Computed values

We ran AK13 on the cesium gallium selenide CsGaSe3 [Cc, #9] (+1.5% shear strain between [100] and [010]) and found that its hole mass (harmonic mean over directions) is 3.329 m_e.